Calculated properties

According to DFT-LDA, Mn<sub>3</sub>Pb [P4mm] has a net magnetic moment μ of 0.00 μB/atom.

According to TASK, chalcopyrite-type CuPN<sub>2</sub> (-0.8% biaxial strain parallel to (100)) (remark: doubtful) has a hole effective mass (harmonic mean over directions) of 2.288 mₑ.

According to optB88-vdW, Nb<sub>8</sub>Re [I4/mmm] (at p = 12 GPa) has an electronic DOS in a window of about ±0.2 eV centered on the Fermi energy of 1.034 states/eV per atom.

At the DD-r²SCANH level, Na<sub>3</sub>ClI<sub>2</sub> [Imm2] shows a calculated minimum direct band gap of 6.430 eV.